[PBEsol] Ba2ZrPbO6 [P4/mmm]: hole effective mass (harmonic mean over directions) = 1.134 m_e
[PBE+D3(BJ)] rhombohedral perovskite AlLaO3, ε_biax = +2% in the (11-20) plane: hole effective mass (harmonic mean over directions) = 1.362 m_e